Computed values

Q: What does r²SCAN give for a Zr atom occupying a Si lattice site (ZrSi) in zircon-type hafnium orthosilicate (remark: this charge state isn't settled)?
A: The shortest Zr–O bond length, q = +3 is 1.91 Å, the Zr dopant offset from the lattice site at q = +3 is 1.36 Å, the shortest Zr–O bond length, q = 0 is 1.90 Å, the Zr dopant offset from the lattice site at q = 0 is 0.00 Å, the shortest Zr–O bond length, q = -2 is 1.92 Å and the Zr dopant offset from the lattice site at q = -2 is 0.40 Å.